First-principles data

1. BaAu3Zn2 (#63): DFT-r2SCAN interband ε2 at 0.5 eV 68, interband ε2 at 0.75 eV 49, interband ε2 at 1 eV 48, interband ε2 at 1.25 eV 31, interband ε2 at 1.5 eV 26, interband ε2 at 2 eV 17
2. Zr3Ir2Pd (#65): DFT-r2SCAN interband ε2 at 0.5 eV 110, interband ε2 at 0.75 eV 64, interband ε2 at 1 eV 37, interband ε2 at 1.25 eV 25, interband ε2 at 1.5 eV 21, interband ε2 at 2 eV 13
3. rhombohedral graphite (carbon) (#166): r²SCAN+rVV10 interband ε2 at 3 eV 5.3, interband ε2 at 5 eV 3.6
4. V2CoRh3 (#65): DFT-r2SCAN interband ε2 at 3 eV 26, interband ε2 at 5 eV 7.9